Simulation summary

Calculations on an O atom (bonded to C, and to 2 La of the surface) of intact adsorbed HCOOH on bare hexagonal La2O3(0001) (coverage 0.83 per nm²) with r2SCAN ΔSCF on r2SCAN+rVV10 geometries (remark: its lab check passed, but had no case like this; the substrate's O line converged slowly; at best metastable, as a reacted form is lower; a bond of the surface opens) yield an O 1s CLS in the initial-state approximation, relative to the substrate peak of 0.77 eV.